First-principles data

formula & symmetry & system & theory & remark & result & measured \\
\hline
ordered PbCdS$_{0.5}$Se$_{1.5}$ & Pm, monoclinic & - & rev-vdW-DF2 & - & enthalpy of formation -0.57 eV per atom & - \\
Al1 Cu3 & P6$_{3}$/mmc, hexagonal & - & AM05 & doubtful: it includes the strain energy of another functional's geometry & enthalpy of formation -0.18 eV per atom & Al1 Cu3 (phase not stated): formation enthalpy = -16.8 kcal/mol (298 K) \\
Ba1 P2 Ta2 & I4/mmm, tetragonal & - & DFT (r2SCAN) & - & DOS near E$_{F}$ (about ±0.2 eV) 0.403 states/eV per atom; direction-averaged Drude plasma frequency 4.022 eV; unscreened plasma energy in the basal plane 4.542 eV; ħω_p,c 2.697 eV; direction-averaged ρλ 18.70 10⁻¹⁶ Ω m²; basal-plane ρλ 15.55 10⁻¹⁶ Ω m² & - \\
Mg1 Ni1 Pt2 & Cmmm, orthorhombic & - & hybrid DFT (HSE06) & - & B$_{0}$ 161 GPa & - \\
ordered Ge$_{0.25}$Si$_{0.75}$ & P-4m2, tetragonal & +2.4% uniaxial strain along [100], other dimensions held & PET-MAD-S 1.6 (machine-learned potential) & - & strain energy per atom 5.506 meV atom⁻¹; tension-positive uniaxial stress 3.534 GPa & - \\
Ga1 Mg1 Sc1 Zn1 & Pmmm, orthorhombic & - & WC & - & DOS near E$_{F}$ (about ±0.2 eV) 0.371 states/eV per atom; avg. Fermi velocity v$_{F}$ 6.618 10⁵ m/s & - \\
Al1 Cu2 Ru1 & F-43m, cubic & - & hybrid DFT (HSE06) & - & B$_{0}$ 176 GPa & - \\
Au2 Mg1 Ti1 & P6$_{3}$/mmc, hexagonal & - & vdW-DF & - & computed band gap E$_{g}$ 0.00 eV & - \\
Al1 Hf1 Ta1 & Ima2, orthorhombic & - & MACE-MPA-0 (machine-learned potential) & doubtful: it relaxed to a cell whose proportions differ from the given one's by over 8% & min. optical phonon freq. at Γ (imag. as negative) 63.20 cm-1 & - \\
In2ZnHfN4 & Pm & - & DFT (r2SCAN) & - & atomic volume 14.6 Å^3/atom & - \\
Ag1 Cs1 Mg1 Te2 & I-4m2, tetragonal & - & BLYP & doubtful: it includes the strain energy of another functional's geometry & enthalpy of formation -0.86 eV per atom & - \\
ordered Ca$_{3}$Al$_{1.5}$Ga$_{0.5}$As$_{4}$ & P1, triclinic & - & SCAN & doubtful: it includes the strain energy of another functional's geometry & enthalpy of formation -1.07 eV per atom & - \\
Ba3 O8 Sb2 & R-3m, rhombohedral & - & DFT (PBEsol) & - & computed band gap E$_{g}$ 2.85 eV & - \\
C4 Hf1 Ta2 W1 & Pmm2, orthorhombic & - & hybrid DFT (HSE06) & doubtful: it includes the strain energy of another functional's geometry & enthalpy of formation -0.58 eV per atom & - \\
Mg2Cu3Si & R-3m & - & r2SCAN+D3(BJ)-ATM & - & DOS near E$_{F}$ (about ±0.2 eV) 0.226 states/eV per atom & - \\
Ge1 Zn5 & C2/m, monoclinic & - & HSE03 & - & computed band gap E$_{g}$ 0.00 eV & - \\
Fe1 O1 Pd1 Te1 & P4/nmm, tetragonal & -1.5% uniaxial strain along [110], other dimensions held & PBEsol+DMFT & - & long-time d-shell moment in the paramagnet (maximum over sites) 3.028 μB; largest instantaneous d-shell magnetic moment 3.186 μB & - \\
CuCd2GaTe4 & I-42m & - & hybrid DFT (HSE06) & without LO-TO splitting & highest-frequency Γ mode without LO–TO splitting 195 cm-1 & - \\
Ag2 Li1 Nb1 Se4 & P-42m, tetragonal & - & DFT (PBEsol) & - & second-order elastic constant C$_{33}$ 28.09 GPa; second-order elastic constant C$_{44}$ 3.36 GPa; ν (Hill average) 0.299 & - \\
HgZnSe2 & R3m & - & Stillinger-Weber (force field) & without LO-TO splitting & highest-frequency Γ mode without LO–TO splitting 321 cm-1 & - \\
As1 Sc2 Se1 & P4/mmm, tetragonal & - & MACE-MPA-0 (machine-learned potential) & - & second-order elastic constant C$_{44}$ 40.76 GPa; ν (Hill average) 0.220; speed of sound (longitudinal, polycrystalline) 5.617 km s⁻¹; isotropic aggregate V$_{S}$ 3.367 km s⁻¹; θ$_{D}$^el 406.3 K & - \\
Y3ZnHgIn & I4/mmm & - & LDA (VWN) & - & DOS near E$_{F}$ (about ±0.4 eV) 0.821 states/eV per atom & - \\
Al5 Pt4 Rh1 & P4/mmm, tetragonal & - & DFT (PBEsol) & - & enthalpy of formation -0.96 eV per atom & - \\
Ca1 Cl1 Cs1 S1 & R3m, rhombohedral & on the lattice of CaTlSCl & optPBE-vdW & - & computed band gap E$_{g}$ 3.14 eV & - \\
K2 Pd1 S2 & Cmc2$_{1}$, orthorhombic & - & DFT (r2SCAN) & - & computed minimum vertical band gap 1.764 eV & - \\
TiV2Si2 & P4/mbm & - & DFT (r2SCAN) & - & electron-phonon resistivity at 300 K 44.2 μΩ·cm & - \\
C11b Cr2Al & I4/mmm & - & DFT (LDA) & - & min. optical phonon freq. at Γ (imag. as negative) 234.1 cm-1 & - \\
YOsGe3 & I4mm & - & PET-OMat-S (machine-learned potential) & - & B$_{0}$ 103 GPa & - \\
ordered Ga$_{0.5}$Al$_{0.5}$BAs$_{2}$ & Cm, monoclinic & - & PET-MAD-S 1.6 (machine-learned potential) & without LO-TO splitting & highest-frequency Γ mode without LO–TO splitting 622 cm-1 & - \\
Pb3 Si3 Sn2 & Cmm2, orthorhombic & +1% biaxial strain in the (001) plane & hybrid DFT (HSE06) & - & atomic volume 31.0 Å^3/atom & - \\
Zr2Pb2CGe3 & Pmm2 & - & hybrid DFT (HSE06) & - & computed band gap E$_{g}$ 0.00 eV & - \\
CaCdGe & P4/nmm & - & PET-OMat-S (machine-learned potential) & - & min. optical phonon freq. at Γ (imag. as negative) 77.98 cm-1 & - \\